{"formula": "Ba2CaTeO6", "sg": "Fm-3m", "case": "at 300 K", "xc": "r²SCAN", "lattice thermal conductivity [W/(m K)]": 3.4, "isotopically pure lattice thermal conductivity [W/(m K)]": 3.4, "lattice thermal conductivity in 100 nm grains [W/(m K)]": 2.8, "lattice thermal diffusivity [mm²/s]": 1.5, "isochoric heat capacity [MJ/(m³ K)]": 2.24, "heat capacity weighted anharmonic linewidth percent of frequency": 2.6}
{"formula": "Ag6TaVS8", "sg": "P-4m2, No. 115", "case": "absolute temperature 300 K", "xc": "r2SCAN+rVV10", "lattice thermal conductivity [W/(m K)]": 1.3, "isotopically pure lattice thermal conductivity [W/(m K)]": 1.3, "lattice thermal conductivity in 100 nm grains [W/(m K)]": 0.84, "lattice thermal diffusivity [mm²/s]": 0.89, "isochoric heat capacity [MJ/(m³ K)]": 1.42, "heat capacity weighted anharmonic linewidth percent of frequency": 5.6}
{"formula": "CoGaTeO6", "sg": "P42nm, No. 102", "case": "absolute temperature 300 K", "xc": "r2SCAN+U", "lattice thermal conductivity (a) [W/(m K)]": 28, "lattice thermal conductivity (b) [W/(m K)]": 28, "lattice thermal conductivity (c) [W/(m K)]": 35}
{"formula": "TiAuIn", "sg": "F-43m, No. 216", "case": "absolute temperature 300 K", "xc": "r²SCAN", "lattice thermal conductivity [W/(m K)]": 13, "isotopically pure lattice thermal conductivity [W/(m K)]": 13, "lattice thermal conductivity in 100 nm grains [W/(m K)]": 5.5, "lattice thermal diffusivity [mm²/s]": 6.9, "isochoric heat capacity [MJ/(m³ K)]": 1.90, "heat capacity weighted anharmonic linewidth percent of frequency": 0.81}